compound & symmetry & method & remark & E$_{surf}$ [J/m^2] \\
\hline
BaAlBO$_4$(20$\bar{1}$) surface & Cm & r2SCAN & may be polar & 1.2 \\